First-principles data

According to rev-vdW-DF2, the band of the symmetric Ru-C stretch of C bonded to O and Ru (mixed with the skeletal bend at CH bonded to two C and Ru; skeletal bend at C bonded to O and Ru; one mode per cell) at the reacting site after the step Ru(chd)(CO)3 → Ru(chd)(CO)2* + CO (chd = 1,3-cyclohexadiene) on α-cristobalite SiO2(101) surface with 4.9 single silanol groups per nm² (cell area 1.6 nm²) (remark: the product may have lower forms) has a mean length of the stretching bonds of 1.874 Å.